DFT results

Crystal & Symmetry & Case & Method & Remark & κ_lat(200 K) [W/m-K] & κ_lat(400 K) [W/m-K] & κ_lat(600 K) [W/m-K] \\
\hline
B1 magnesium monoxide & - & Ga substituting for Mg, q = +1, defect density 1×10²⁰ cm⁻³, without phonon-carrier scattering & HSE06 (partly with r2SCAN force constants) + T-matrix and Boltzmann transport & the same calculation in r2SCAN missed its lab check on dopants that give free carriers; the defect's scattering is probably a little low & 67.0 & 33.9 & 22.0 \\
3C-SiC & F-43m & P on C's site, charge +1, no free-carrier scattering, 1e20 defects/cm³ & r2SCAN + T-matrix and Boltzmann transport & this method missed its lab check on dopants that give free carriers; the defect's scattering is probably a little low; may not be converged in the phonon mesh & 545 & 239 & 158 \\